rhombohedral Bi2 Ge2 S2 Te3 (R3m), As substitutional on Te (next to 3 Ge), 8.33% As doping; LAK; calculated largest gap near E_F: 0.550 eV; calculated highest occupied to lowest unoccupied eigenvalue gap: 0.000 eV
In2SeS (P3m1), neutral S interstitial, 36-atom cell; HSE06+D3; calculated largest gap near E_F: 1.457 eV; calculated highest occupied to lowest unoccupied eigenvalue gap: 1.457 eV